formula & space group & functional & ΔH$_{f}$ [eV/atom] \\
\hline
Cd1 Cs2 Se4 Ti1 & No. 15 & r2SCAN & -1.31 \\